Simulation summary

We ran HSE06 on r²SCAN geometries on an H atom (neighbours Ga at 1.57 Å (which has 3 O), In at 2.17 Å (4 O); nearest O at 2.62 and 2.69 Å; H at 2.27 Å) at an O vacancy holding two H (charge 0; as two H on metals; the missing O was bonded to 2 In and 1 Ga; nearest metals Ga at 1.9 Å, In at 2.3 Å, In at 2.3 Å, In at 3.5 Å and Zn at 4.0 Å) in amorphous InGaZnO4 of low density (4.75 g/cm³) (remark: such values missed their lab check, which had only other elements; a learned potential made the glass) and found that its ²H QCC (C_Q) is 0.074 MHz and its asymmetry parameter of the nuclear quadrupole interaction is 0.27.

When the reaction NH3* → NH2* + H* on Ru(10-15) precovered with 8.9 O per nm² (1.35 nm² cell) is calculated with r²SCAN+rVV10//rev-vdW-DF2 (remark: the same calculation in rev-vdW-DF2 missed its lab check on clean surfaces' barriers; the layer rearranges into a higher form than its reference, and a lower one may exist; the barrier may be too high, as the path starts above the reactants' lowest state; the search may have missed a lower arrangement of the layer), the Ea from the adsorbed reactant is 2.00 eV and the reverse Ea relative to isolated adsorbed products is 1.15 eV.